Within PET-OMat-S (machine-learned potential), CaCoFeGe2 [I-4m2, no. 119] is found to have a lowest optical phonon at the zone centre (negative if imaginary) of 135.2 cm⁻¹.

Within DFT-r2SCAN, EuNiSn3 [I4mm] is found to have a density of states within about 0.2 eV of the Fermi level of 0.422 states/eV per atom, a spin polarisation near the Fermi level of 26.71 % and a largest spin moment on one atom of 6.519 μB.

Ir2Ni2Cu2AlGa5 [I4mm, no. 107] (at 8 GPa) was studied in SCAN+rVV10, where its density of states within about 0.4 eV of the Fermi level equals 0.250 states/eV per atom.

Fe2Mn [P-3m1] was studied in HISS, where its density of states within about 0.2 eV of the Fermi level equals 0.376 states/eV per atom, its spin polarisation near the Fermi level equals -56.99 % and its largest spin moment on one atom equals 3.714 μB.

Hf2SnS4Se2 [P3m1] (+1.5% biaxial strain in the (0001) plane) was studied in HSE06+BSE, where its binding energy of the lowest direct exciton equals 0.293 eV.

Mn3Co4Ge [Cmcm] was studied in DFT-r2SCAN, where its net moment equals 1.63 μB per atom.

GdBiSO2 [Cm] was studied in DFT-r2SCAN, where its net moment equals 1.40 μB per atom.

Within DFT-HSE06, Nd2S2Te [I4/mmm, no. 139] is found to have a calculated band gap of 1.09 eV.

Sn4S3Se [Amm2, no. 38] (at 3 GPa) was studied in r2SCAN+rVV10, where its lattice constant a equals 8.083 Å, its lattice constant b equals 4.055 Å, its lattice constant c equals 11.25 Å, its density equals 5.853 g/cm³, its mean distance to the nearest neighbour equals 2.601 Å and its shortest distance from Se to its first shell of neighbours equals 2.691 Å.

RbHg2ScTe4 [I222, no. 23] (+2.25% shear strain between [010] and [100]) was studied in DFT-r2SCAN, where its mean electron mass equals 0.59 electron masses.

HfTa2AlC3 [R3m, no. 160] was studied in BEEF-vdW (remark: doubtful: it includes the strain energy of another functional's geometry), where its energy of formation equals -0.47 eV per atom.

MoH3F3 [R3m] (at 4 GPa) was studied in r2SCAN+rVV10, where its volume equals 7.9 Å³ per atom.

Within DFT-r2SCAN, Si4CSn3 [Pmm2, no. 25] (+1% biaxial strain in the (001) plane) is found to have a longest distance from Si to its first shell of neighbours of 2.561 Å and a strain normal to the (001) plane of -0.856 %.

Cu3PS4 [I-42m, no. 121] was studied in DFT-PBEsol, where its hole mass (harmonic mean over directions) equals 0.409 m_e.

C2As2F12N2Te4 [P21/c, no. 14] (at 2 GPa) was studied in HSE06+D3(BJ), where its lowest optical phonon at the zone centre (negative if imaginary) equals 23.93 cm⁻¹.

TiCo6Al6 [Immm, no. 71] (+2% biaxial strain in the (001) plane) was studied in DFT-PBEsol, where its calculated band gap equals 0.00 eV.

HfTiZr4Si4 [P4/m] (-1% biaxial strain in the (001) plane) was studied in DFT-HSE06, where its volume equals 17.8 Å³ per atom.

Rb2Ag2HfTe4 [C2/m, no. 12] (+2% biaxial strain in the (001) plane, other dimensions held) was studied in ωB97X, where its calculated smallest direct gap equals 4.995 eV.

Within PBE0, CaSbO3 [R-3] is found to have a calculated band gap of 3.28 eV.

Within DFT-HSE06, β1-Cu3Al [Fm-3m, no. 225] (+1% uniaxial strain along [111]) is found to have a calculated band gap of 0.00 eV.

Pb3Ge3S2Se4 [P-3m1, no. 164] was studied in PET-OMat-S (machine-learned potential), where its energy of formation equals -0.37 eV per atom.

Within MS0, In2C3N6 [C2/m, no. 12] is found to have a volume of 11.7 Å³ per atom.

VCo3B2 [P6/mmm] was studied in DFT-r2SCAN, where its energy of formation equals -0.14 eV per atom.

NaLi2CrO4 [I-42m, no. 121] (at 10 GPa) was studied in WC, where its density of states within about 0.2 eV of the Fermi level equals 0.466 states/eV per atom, its spin polarisation near the Fermi level equals 100 % and its largest spin moment on one atom equals 0.917 μB.

NaFeAlH6 [P312, no. 149] (+1.5% biaxial strain in the (0001) plane, other dimensions held) was studied in TASK (remark: doubtful), where its hole mass (harmonic mean over directions) equals 7.141 m_e.

Within PET-OMat-S (machine-learned potential), AuZn5 [P21/m, no. 11] (-2.25% biaxial strain in the (010) plane) is found to have an energy relative to the unstrained cell of 4.016 meV/atom and a mean in-plane stress, positive in tension of -1.858 GPa.

Mn4SiC2As [P-6m2, no. 187] was studied in DFT-r2SCAN (remark: not the ground state; doubtful), where its volume equals 11.0 Å³ per atom.

Within PET-OMat-S (machine-learned potential), Ru4Co4Si3Ge [Pm, no. 6] is found to have an energy of formation of -0.31 eV per atom.

NiAg2Sn4 [C2/m, no. 12] was studied in DFT-r2SCAN, where its volume equals 21.5 Å³ per atom.

Within DFT-PBEsol, Mg2MnCdSeTe3 [Pm, no. 6] (remark: not the ground state) is found to have a volume of 30.9 Å³ per atom.

Within vdW-DF2, LuFeGe2 [Cmcm, no. 63] (-4.5% biaxial strain in the (001) plane) is found to have a calculated band gap of 0.00 eV.

L12 PtNi3 [Pm-3m] (no spin) was studied in HSEsol (remark: doubtful: it includes the strain energy of another functional's geometry), where its energy relative to the ferromagnetic start equals 365.6 meV per Ni atom.